Computed values

Compound  Case  Theory  Isotropic ¹⁷O HFCC [MHz]  A$_{dip}$(¹⁷O) (A∥ = A$_{iso}$ + 2A_dip) [MHz]  eQV_zz/h at the ¹⁷O nucleus [MHz]  Atomic spin population (Voronoi partitioning) [electrons]
m-hafnium oxide  complex formed by Ti incorporated on the Hf sublattice and an O self-interstitial (Ti$_\text{Hf}$–O$_\text{i}$), charge +1, spin 1/2, about C1 symmetry, nucleus: O with 3 Hf at 2.06 to 2.12 Å and 1 O at 2.22 Å, 2.22 Å from the atom with the most spin  PBEsol on HSE06 geometries  -19.4  -28.2  -1.81  0.176